Computed values

monoclinic Cd₂SrBaNa₄Sb₄ in No. 6 | PBEsol | mean interatomic distance between strontium and its 16 nearest neighbouring atoms 3.747 Å | mean interatomic distance between barium and its 16 nearest neighbouring atoms 3.773 Å